First-principles data

[DFT-r2SCAN] SrCuSb (P6₃/mmc), +1% uniaxial strain along [0001]: E_strain = 0.500 meV per atom, σ (uniaxial, tension positive) = 0.634 GPa
[SevenNet-l3i5 (machine-learned potential)] ordered In₀.₅Ga₀.₅N (P3m1), -2% biaxial strain in the (0001) plane: E_strain = 10.32 meV per atom, mean biaxial stress (tension positive) = -6.132 GPa
[PBE+U] SrPbTi₂O₆ (Imm2), +3% uniaxial strain along [001] (remark: doubtful: it includes the strain energy of another functional's geometry): E_strain = 10.60 meV per atom
[SevenNet-l3i5 (machine-learned potential)] ordered CoGe₀.₂₅Si₀.₇₅ (P2₁), +2.25% shear strain between [100] and [010]: E_strain = 1.579 meV per atom, shear component of the stress tensor = 1.988 GPa
[r2SCAN+D3(BJ)-ATM] zinc-blende boron phosphide (F4̄3m), +0.75% biaxial strain in the (001) plane: E_strain = 1.648 meV per atom, mean biaxial stress (tension positive) = 3.003 GPa
[PET-OMAD-S (machine-learned potential)] Ga₂Al₂N₃As (Cm), -1.5% uniaxial strain along [001]: E_strain = 1.875 meV per atom, σ (uniaxial, tension positive) = -2.864 GPa
[DFT-PBE] indium monoselenide, sheet, +3% biaxial strain in its plane: E_strain = 11.77 meV per atom, average in-plane stress (tensile positive) = 1.658 N/m
[GFN1-xTB (tight binding)] ordered Sn₀.₂Ge₀.₈ (I4̄m2), +1.5% shear strain between [100] and [001]: E_strain = 0.621 meV per atom, shear component of the stress tensor = 0.491 GPa
[non-SCC DFTB (tight binding)] stishovite (silica), +1.5% uniaxial strain along [110]: E_strain = 3.183 meV per atom, σ (uniaxial, tension positive) = 8.908 GPa
[PET-OMat-S (machine-learned potential)] BaPbZr₂O₆ (Pmm2), -3.6% uniaxial strain along [100], other dimensions held: E_strain = 16.50 meV per atom, σ (uniaxial, tension positive) = -9.965 GPa
[DFT-PBEsol] cubic cesium lead chloride, -1.6% biaxial strain in the (111) plane: E_strain = 1.376 meV per atom, mean biaxial stress (tension positive) = -0.360 GPa
[DFT (LDA)] ordered Ga₀.₅Al₀.₅N (P3m1), +1.5% biaxial strain in the (10-10) plane, other dimensions held: E_strain = 7.199 meV per atom, mean biaxial stress (tension positive) = 6.950 GPa